Computed values

* a-ZrO2 on a-SiO2, Zr atom (bonded to 7 O at 2.01 to 2.40 Å; 3.0 Å into the amorphous ZrO2 from the interface) in a stack: PBEsol ΔSCF on HSE06 geometries (remark: atoms' shifts narrowly missed their lab check; one small model of the interface) core-level Zr 3d binding-energy shift (relative to the mean line inside the amorphous ZrO2) -0.17 eV, initial-state part of the Zr 3d shift (relative to the mean line inside the amorphous ZrO2) -0.17 eV, final-state (screening) part of the Zr 3d shift (relative to the mean line inside the amorphous ZrO2) 0.00 eV
* monoclinic ZrO2, vacancy–H defect pair (v_O–H_i), charge -1, on the O site with 4 Zr at 2.15 to 2.27 Å, atom: Zr with 1 H at 1.99 Å and 6 O at 2.09 to 2.29 Å, 2.0 Å from the defect: PBEsol ΔSCF on r2SCAN geometries (remark: such values missed their lab check, which had only other elements) core-level Zr 3d binding-energy shift (relative to the perfect crystal) -1.36 eV
* orthorhombic Hf0.5Zr0.5O2(100) on amorphous SiO2, Zr atom (bonded to 7 O at 2.09 to 2.32 Å; 3.8 Å from the defect's centre; 3.6 Å into the orthorhombic Hf0.5Zr0.5O2 from the interface) at interstitial H (charge +1; 2.2 Å into the orthorhombic Hf0.5Zr0.5O2 from the interface) in a stack: PBEsol ΔSCF on HSE06 geometries (remark: atoms' shifts narrowly missed their lab check; one small model of the interface; the alloy is an ordered stand-in) core-level Zr 3d binding-energy shift (relative to the same atom without the defect) 0.22 eV, initial-state part of the Zr 3d shift (relative to the same atom without the defect) 0.25 eV, final-state (screening) part of the Zr 3d shift (relative to the same atom without the defect) -0.03 eV
* TiN(001)/m-ZrO2(010)/TiN(001) stack with 5.5 extra O atoms per nm², Zr atom (bonded to 8 O at 2.08 to 2.51 Å; 2.1 Å from the defect's centre; 3.1 Å into the monoclinic ZrO2(010) from the electrode's outer plane) at an O vacancy (2.0 Å into the monoclinic ZrO2(010) from the electrode's outer plane) in a stack: PBEsol ΔSCF on r2SCAN geometries (remark: atoms' shifts narrowly missed their lab check; one small model of the interface; includes a wider rearrangement of the stack; atoms move off their sites; the defect has rebonded away from its first site; without the defect, a final state screened by an electron from the metal, up to 1 eV under the poorly screened one; a final state screened by an electron from the metal, up to 1 eV under the poorly screened one) core-level Zr 3d binding-energy shift (relative to the same atom without the defect) 0.11 eV, initial-state part of the Zr 3d shift (relative to the same atom without the defect) 0.17 eV, final-state (screening) part of the Zr 3d shift (relative to the same atom without the defect) -0.06 eV
* a-ZrO2 on a-Al2O3, Zr atom (bonded to 1 H at 1.89 Å and 6 O at 2.08 to 2.33 Å; bonded to the added H; 1.6 Å into the amorphous ZrO2 from the interface) at interstitial H (charge -1; 0.3 Å into the amorphous ZrO2 from the interface) in a stack: r2SCAN ΔSCF on HSE06 geometries (remark: atoms' shifts narrowly missed their lab check; one small model of the interface) core-level Zr 3d binding-energy shift (relative to the mean line inside the amorphous ZrO2 without the defect) -0.47 eV
* ordered Hf0.5Zr0.5O2 (Pc), substitutional Ag on the Hf site (Ag_Hf), polar orthorhombic phase, Hf and Zr in alternate (001) planes, charge -3, atom: Zr with 7 O at 1.99 to 2.35 Å, 3.6 Å from the defect: r2SCAN ΔSCF (remark: such values missed their lab check, which had only other elements) core-level Zr 3d binding-energy shift (relative to the perfect crystal) -0.72 eV, initial-state part of the Zr 3d shift (relative to the perfect crystal) -0.65 eV, final-state (screening) part of the Zr 3d shift (relative to the perfect crystal) -0.07 eV
* alpha-quartz SiO2 (P3221), As on Si's site next to Zr on Si's site, charge +1, atom: Zr with 4 O at 1.92 to 2.02 Å, part of the defect: r2SCAN ΔSCF (remark: such values missed their lab check, which had only other elements) core-level Zr 3d binding-energy shift (relative to Zr on Si's site at charge 0) 1.14 eV, initial-state part of the Zr 3d shift (relative to Zr on Si's site at charge 0) 1.20 eV, final-state (screening) part of the Zr 3d shift (relative to Zr on Si's site at charge 0) -0.06 eV